Calculated properties

Crystal & Space group & Case & Theory & Total spin magnetic moment of the cell [μB] & Largest single-site spin moment (m$_{max}$) [μB] \\
\hline
HfO2 & P42/nmc & N substituting for O, under +1% of biaxial strain in the (001) plane, 6.25% N & PBE & 0.999 & 0.433 \\